Simulation summary

[r2SCAN] Ru at the Σ9 (221)[1-10] symmetric tilt grain boundary in bcc Mo, 1.12 solute atoms per nm² (remark: this method missed its lab check): segregation energy at the most favorable segregation site, referenced to the lowest-energy bulk Mo site (negative means segregation is favorable) = -1.43 eV